First-principles data

* monoclinic C10H12IN3O6S in P21/m, no. 11: r²SCAN+rVV10 electron effective mass me* along the b direction 17 m_e, electron effective mass along a direction 2° from [001] 46 m_e
* Ba8Y4CuW3O24 in I4/mmm: r²SCAN electron effective mass in the ab plane 0.51 m_e
* orthorhombic Al2GeO4F2 in Pnma, no. 62: r²SCAN me* along c 0.44 m_e, electron effective mass along [100] 0.47 m_e, electron effective mass me* along the b direction 0.49 m_e
* Tl3Bi2SbSe6 in C2/m: r²SCAN+rVV10 electron m* at 2° relative to the a–b plane normal 0.10 m_e, electron effective mass perpendicular to that direction 0.15 m_e